Computed values

Compound, Symmetry, Case, Theory, Result, observed
Sr2Ca3Au4, P21/c, -, r²SCAN, ρλ along the worst axis 34.6 ×10⁻¹⁶ Ω m², -
Bi(HSO4)3, P63, -, r²SCAN, average volume per atom 11.7 Å³/atom, -
Rb2Mg3Cl8, C2/m, -, r2SCAN+rVV10, 4p orbital population per Rb atom (occupied states) 6.0; normalized first moment of the occupied Rb 4p projected density of states about the VBM -8.47 eV; 3p orbital population per Cl atom (occupied states) 5.8; normalized first moment of the occupied Cl 3p projected density of states about the VBM -1.29 eV, -
BiAu10La, Pmmm, -, r²SCAN, volume-normalized absorption cross section of a small nanosphere in water (400–700 nm) 19 μm²/μm³; volume-normalized absorption cross section of a small nanosphere in water (700–1350 nm) 4.6 μm²/μm³, -
cubic Laves phase Fe2Yb, Fd-3m, -, r²SCAN, 5d orbital population per Yb atom (occupied states) 2.3; occupied Yb 5d band center relative to the Fermi level -2.44 eV; 4f orbital population per Yb atom (occupied states) 13.6; occupied Yb 4f band center relative to the Fermi level -0.47 eV; 3d orbital population per Fe atom (occupied states) 6.7; occupied Fe 3d band center relative to the Fermi level -2.67 eV, -
Be2SeS, I-42d, -, r²SCAN, in-plane (ab) hole effective mass 0.68 m₀; hole effective mass along the c axis 0.67 m₀, -
NaCaMn2(HPO4)2(PO4), C2/c, -, r2SCAN+U, zz component of the H electric-field-gradient tensor in its principal axis system 1.96 ×10²¹ V/m²; quadrupole asymmetry parameter for hydrogen 0.22; unsigned quadrupole coupling constant (QCC) of H 0.136 MHz; highest pure quadrupole resonance frequency of hydrogen 0.109 MHz, -
CuPt8Fe2, C2/m, -, r²SCAN, 3d orbital population per Fe atom (occupied states) 6.4; occupied Fe 3d band center relative to the Fermi level -3.91 eV; 5d orbital population per Pt atom (occupied states) 9.0; occupied Pt 5d band center relative to the Fermi level -3.49 eV; 3d orbital population per Cu atom (occupied states) 9.7; occupied Cu 3d band center relative to the Fermi level -2.33 eV, -
NpRb4O5, I4, 237Np nuclear gamma resonance (NGR) spectrum, r²SCAN, Np isomer shift relative to NpAl2 -55 mm/s, -
strontium oxyorthosilicate (Sr3SiO5), P4/ncc, -, r²SCAN, conduction-band effective mass 0.43 m₀, -
Pt3DyB, P4mm, -, r²SCAN, "ħω_p (intraband, unscreened) 4.24 eV; lowest bare plasma energy over all polarisations 4.08 eV; lowest plasmon energy ħω_pl 8.54 eV; solar absorptivity of the opaque material 41 %; visible transmittance T_vis at a film thickness of 10 nm 15 %; width of the hyperbolic frequency range 0.00 eV", -
Pd6Sr2As5, I4/mmm, -, r²SCAN, N(E_F) 0.48 per eV per atom, -
WNbTa2, Fm-3m, -, r²SCAN, average volume per atom 17.4 Å³/atom, -
ilmenite-type lithium metatantalate, -, -, r²SCAN, B_0 93 GPa, "LiTaO3 (trigonal, R3c): bulk modulus = 126.36 GPa (298 K, adiabatic, Hill average of single-crystal elastic constants)"
RaCuCmO2(BO3), P4bm, -, r²SCAN, magnitude of the Cu spin magnetic moment with spin-orbit coupling 0.50 μB; Cm spin moment magnitude (with SOC) 6.34 μB, -
SnBa4Te5, I4/mmm, -, r2SCAN+rVV10, energy spacing of the two uppermost valence bands 0.64 eV, -